Computed values

HfO2 on In-terminated InP(001), O atom (bonded to 2 Hf at 1.90 to 2.02 Å with an angle of 120°; 4.6 Å into the amorphous HfO2 from the interface) in a stack by HSE06 ΔSCF (remark: atoms' shifts narrowly missed their lab check; one small model of the interface) -> O 1s binding energy shift relative to the average inside the amorphous HfO2 -0.92 eV
monoclinic hafnium(IV) oxide, (F_O + H_i) complex, on the O site with 3 Hf neighbours at a mean 2.08 Å, net spin 1 μB at charge -1 and 0 μB at charge -2, in a metastable form at charge -2 by r2SCAN (remark: one charge is never the lowest (negative U); one charge would lose its carrier to a band) -> ΔQ (-1/-2) 2.05 amu^½ Å, maximum ionic displacement between the -1 and -2 charge states 0.14 Å
hydroxylated α-Al2O3(0001), with 15.3 bridging OH per nm², band of the Mo-O stretch of O bonded to Al and Mo (one mode per cell) at the reacting site before the step O-H* + O-MoF5* → (O)2MoF4* + HF (earlier: MoF6 binds at O-H and loses F as HF), 1.4 nm² cell by PBEsol (remark: not checked against measurements) -> infrared intensity per cell for polarization perpendicular to the surface 150 km/mol
ordered Ge0.25Si0.75 (P-4m2, tetragonal), Mg_i defect, an ordered alloy by HSE06 (remark: a lower state may be missing; a further charge may be stable; this method missed its lab check) -> maximum stable charge state 2 e, minimum stable charge q_min 0.00 e
aqueous equilibrium [AsO2(OH)2]⁻ + C2H5NO2 + H2O ⇌ [As(C2H4NO2)(OH)5]⁻, ligand, in any protonation state: glycinate by LC-ωPBE-D3(BJ)/SMD//B3LYP-D4 with no outer waters (remark: not checked against measurements, and ωB97M-V/SMD's mean absolute error on binding constants is 8.1 log units) -> common logarithm of the reaction equilibrium constant at 25 °C -9.3
the gas-phase reaction TeBr → Te + Br by PBE0-D3(BJ) (remark: spin-orbit coupling is treated only roughly) -> length of the Te-Br bond to the dissociating ligand before dissociation 2.456 Å, Wiberg-Mayer bond order to the leaving group (total) 1.11, relaxed force constant of the cleaved bond, before cleavage 221 N/m, Bader charge of the leaving ligand in the reactant -0.32 e, electronic dissociation energy to unrelaxed fragments 247 kJ mol⁻¹
AlN(10-10) slab with a single H adsorbed on every top-layer N and a single NH2 on every top-layer Al, band of the antisymmetric deformation of CH3 bonded to N (mixed with the antisymmetric deformation of CH3 bonded to C; scissor of CH2 bonded to C and N; 7 modes per cell) at the reacting site after the step N-H* + Hf(NEtMe)4 → N-Hf(NEtMe)3* + HNEtMe, 0.9 nm² cell by r²SCAN+rVV10 (remark: not checked against measurements; noisy force constants; the product may have lower forms) -> infrared intensity per cell for polarization perpendicular to the surface 3.7 km/mol
amorphous TiO2 with 4.1 OH per nm², reaction O-[C4H12NSi]* + TiCl4 → O-TiCl3* + [C4H12NSi]Cl* at a full inhibitor layer of bis(dimethylamino)dimethylsilane (bound by SiMe2(NMe2)2 + H* → SiC4H12N* + C2H7N; 2.0 per nm²), less one molecule per cell,, 1.46 nm² cell, gas at 10 Pa by transition-state theory on optB88-vdW//r²SCAN+rVV10 (remark: not checked against measurements; one patch of a glass that a learned potential made; the product can fall back, so it assumes a further step that takes 1 s; with estimated vibrations) -> log₁₀ of the net reaction rate per surface site (s⁻¹) at 150 °C, side reactions ignored -2.2, log₁₀ of the net reaction rate per surface site (s⁻¹) at 250 °C, side reactions ignored -4.1, log₁₀ of the net reaction rate per surface site (s⁻¹) at 350 °C, side reactions ignored -5.5